Computed values

Crystal & Symmetry & Method & Top edge of the filled d states [eV] \\
\hline
half-Heusler CuMgSn & - & r2SCAN & -2.80 \\
Al4BaPt2Sn & P4mm & r2SCAN & -2.36 \\